First-principles data

compound; space group; case; functional; remark; result
InGaZnO4; P2/m, no. 10; W_In center, with its cations ordered, on the In site with 6 O neighbours at a mean 2.19 Å, net spin 1 μB at charge +2 and 2 μB at charge +1; HISS; "from an extrapolated curve; such barriers missed their lab check, and real ones can be far lower"; classical hole capture barrier at charge +1 from the configuration coordinate diagram 1.19 eV
SiH4 on am-SiO2 with a surface Si-CH3 concentration of 4.1×10¹⁴ cm⁻²; -; coverage 0.69 per nm², intact; r²SCAN+rVV10; one small patch, and a learned potential made the glass; "minimum nonbonded Si(ads)···O(surf) distance 3.34 angstrom; largest change in Si–H bond distance upon adsorption 0.003 angstrom"